the reaction Ru(CH2CHCHCH2)(CO)3* → Ru(CH2CHCHCH)(CO)3* + H* on Ru(0001) precovered with 1.9 CH2CHCHCH2 per nm², 1.59 nm² cell by r²SCAN+rVV10//rev-vdW-DF2 (remark: the same calculation in rev-vdW-DF2 missed its lab check on clean surfaces' barriers) -> energy of the transition state relative to the gas-phase reactant -4.30 eV, energy of the transition state less that on the clean surface, both relative to the gas 0.28 eV
the reaction Co(CO)3(NO)* → Co(CO)2(NO)* + CO* on Co/Si-terminated CoSi(100) precovered with 13.7 Si per nm², 1.17 nm² cell by r²SCAN+rVV10//rev-vdW-DF2 (remark: the same calculation in rev-vdW-DF2 missed its lab check on clean surfaces' barriers; the slab's lower magnetic state isn't used) -> energy of the transition state relative to the gas-phase reactant -1.44 eV
the reaction NiCl2* → NiCl* + Cl* on Al/Ni-terminated NiAl(110) precovered with 3.2 CH3CH(CH2)CH3 per nm², 0.94 nm² cell by rev-vdW-DF2 (remark: this method missed its lab check on clean surfaces' barriers; any barrier to entering the layer is left out) -> energy of the transition state relative to the gas-phase reactant -2.71 eV
surface reaction RhCl(CO)2_ads → Rh(CO)2_ads + Cl_ads on Rh(211) with 7.5 × 10¹⁴ cm⁻² of preadsorbed NH, 1.07 nm² of surface per periodic cell by optB88-vdW//rev-vdW-DF2 (remark: the same calculation in rev-vdW-DF2 missed its lab check on clean surfaces' barriers; the layer rearranges into a higher form than its reference, and a lower one may exist) -> energy of the transition state relative to the gas-phase reactant -3.10 eV
reaction Cu(P(CH3)3)(acac)* → Cu(CH3C(O)CHC(CH2)O)(P(CH3)3)* + H* on Al-terminated θ-CuAl2(001) precovered with 2.7 CH3CH(CH2)CH3 per nm², 1.83 nm² cell, acac: acetylacetonate by rev-vdW-DF2 (remark: this method missed its lab check on clean surfaces' barriers; the surface itself rearranges; the layer rearranges into a higher form than its reference, and a lower one may exist; the search may have missed a lower arrangement of the layer) -> energy of the transition state relative to the gas-phase reactant -1.88 eV, energy of the transition state less that on the clean surface, both relative to the gas 0.09 eV
reaction Ir(EtCp)(chd)* → Ir(EtCp)* + chd* on Ir(211) precovered with 5.5 H per nm², 1.82 nm² cell, chd: 1,3-cyclohexadiene by rev-vdW-DF2 (remark: this method missed its lab check on clean surfaces' barriers; DFT didn't follow the whole path; the saddle is mainly another motion than the bond's breaking) -> energy of the transition state relative to the gas-phase reactant -2.07 eV
reaction NiCp2* → Ni(Cp)* + (Cp)* on Ni/Si-terminated NiSi(111) precovered with 2.6 N(CH3)2 per nm², 1.54 nm² of surface per periodic cell by optB88-vdW//rev-vdW-DF2 (remark: the same calculation in rev-vdW-DF2 missed its lab check on clean surfaces' barriers; any barrier to entering the layer is left out; only an estimate, as no saddle converged) -> energy of the transition state relative to the gas-phase reactant 0.03 eV
Si2H6(ads) → 2 SiH3(ads) on Mo(110) with 8.9 preadsorbed Cl atoms per nm², 1.12 nm² of surface per periodic cell by r²SCAN+rVV10//rev-vdW-DF2 (remark: the same calculation in rev-vdW-DF2 missed its lab check on clean surfaces' barriers; the layer rearranges into a higher form than its reference, and a lower one may exist; any barrier to entering the layer is left out; only an estimate, as no saddle converged) -> energy of the transition state relative to the gas-phase reactant 0.86 eV
reaction SiH3N(CH3)2* → N(CH3)2* + SiH3* on Si-terminated MnP-type RhSi(011) (axes b < a < c) precovered with 3.8 PF3 per nm², 1.58 nm² of surface per periodic cell by rev-vdW-DF2 (remark: this method missed its lab check on clean surfaces' barriers; the barrier may be far too high, as the path may not begin at the reactant's lowest pose; only an estimate, as no saddle converged) -> energy of the transition state relative to the gas-phase reactant -0.48 eV, energy of the transition state less that on the clean surface, both relative to the gas 0.58 eV
the reaction TiCpCl3* → Ti(cyclo[CCHCHCHCH])Cl3* + H* on Al-terminated Al3Ti(110) precovered with 17.1 H per nm², 1.4 nm² cell by optB88-vdW//rev-vdW-DF2 (remark: the same calculation in rev-vdW-DF2 missed its lab check on clean surfaces' barriers; the surface itself rearranges; the layer rearranges into a higher form than its reference, and a lower one may exist; the search may have missed a lower arrangement of the layer; any barrier to entering the layer is left out) -> energy of the transition state relative to the gas-phase reactant -0.02 eV
reaction SiH2I2* → SiHI2* + H* on Si-terminated NbSi2(10-12) precovered with 7.8 CH3 per nm², 1.53 nm² of surface per periodic cell by RPBE//rev-vdW-DF2 (remark: the surface itself rearranges; the layer rearranges into a higher form than its reference, and a lower one may exist; may include a further rebuilding of the surface; any barrier to entering the layer is left out) -> energy of the transition state relative to the gas-phase reactant 2.39 eV
H loss from SiH3Cl* to give SiH2Cl* and H* on the Si-terminated (112) facet of tetragonal-phase MoSi2 already carrying 6.5 Br adatoms per nm², 1.24 nm² of surface per periodic cell by optB88-vdW//rev-vdW-DF2 (remark: the same calculation in rev-vdW-DF2 missed its lab check on clean surfaces' barriers; the layer has a lower arrangement that the search missed; the barrier may be too high, as the path starts above the reactants' lowest state; the surface itself rearranges; the layer rearranges into a higher form than its reference, and a lower one may exist) -> energy of the transition state relative to the gas-phase reactant 0.65 eV
AlH(CH3)2* dissociation to AlH(CH3)* and CH3* on Al–Ir-terminated IrAl(110) with an adlayer of 3.9 Al atoms nm⁻², 1.02 nm² of surface per periodic cell by optB88-vdW//rev-vdW-DF2 (remark: the same calculation in rev-vdW-DF2 missed its lab check on clean surfaces' barriers; the saddle is mainly another motion than the bond's breaking) -> energy of the transition state relative to the gas-phase reactant -1.10 eV
reaction Ru(dmbd)(CO)3* → Ru(CO)3* + dmbd* on Al-terminated RuAl(100) precovered with 1.2 dmbd per nm², 1.61 nm² cell, dmbd: 2,3-dimethylbutadiene by r²SCAN+rVV10//rev-vdW-DF2 (remark: the same calculation in rev-vdW-DF2 missed its lab check on clean surfaces' barriers; any barrier to entering the layer is left out) -> energy of the transition state relative to the gas-phase reactant -0.57 eV
reaction Al(N(CH3)2)3* → Al(N(CH3)2)2* + N(CH3)2* on Al/Sc-terminated Al3Sc(111) precovered with 2.0 acac per nm², 2.03 nm² cell, acac: acetylacetonate by optB88-vdW//rev-vdW-DF2 (remark: the same calculation in rev-vdW-DF2 missed its lab check on clean surfaces' barriers) -> energy of the transition state relative to the gas-phase reactant -1.17 eV, energy of the transition state less that on the clean surface, both relative to the gas 0.42 eV
the reaction SiH3Cl* → SiH3* + Cl* on Ru/Si-terminated CsCl-type RuSi(110) precovered with 13.4 O per nm², 0.97 nm² cell by optB88-vdW//rev-vdW-DF2 (remark: the same calculation in rev-vdW-DF2 missed its lab check on clean surfaces' barriers; the layer has a lower arrangement that the search missed; the barrier may be too high, as the path starts above the reactants' lowest state; the surface itself rearranges; counts from the reactant's rearranged layer; the top may be too high, as its layer is in a higher form than the reactant's; may include a further rebuilding of the surface) -> energy of the transition state relative to the gas-phase reactant 2.38 eV